Computed values

1. VCuO3 [Im-3, cubic], (111) biaxial strain, ε = -0.8%: MACE-MPA-0 (machine-learned potential) (remark: doubtful: the cells may differ in a second way, such as a distortion that only some of them made, so their differences needn't come from the stated change) volume 10.0 Å³ per atom